| compound | method | remark | ΔG of adsorption at 200 °C and a pressure of 10 Pa, harmonic adsorbate model [eV] | ΔG of adsorption at 300 °C and a pressure of 10 Pa, harmonic adsorbate model [eV] | ΔG of adsorption at 400 °C and a pressure of 10 Pa, harmonic adsorbate model [eV] |
|---|---|---|---|---|---|
| cyclo-C(CH3)CH2CH2CHCHCH adsorbed on Mo(110) | r2SCAN+rVV10//rev-vdW-DF2 | the same calculation in rev-vdW-DF2 missed its lab check on binding energies | -1.59 | -1.29 | -0.99 |